Task: estimate the TPSSh result for Pb₆SSe₄Te [P3m1].
Answer: calculated smallest direct gap 0.731 eV

Q: What does r²SCAN give for MgZn₃Te₂SSe [Amm2]?
A: The mean electron mass is 0.15 m_e.

Task: estimate the HSE result for L12 Co₃Pt.
Answer: net moment 1.62 μB/atom

Q: What does MACE-MPA-0 (machine-learned potential) give for Zr₄AgGa [I422] (uniaxial strain ∥ [100]: -2.4%) (remark: without LO-TO splitting)?
A: The top optical phonon is 155 cm-1.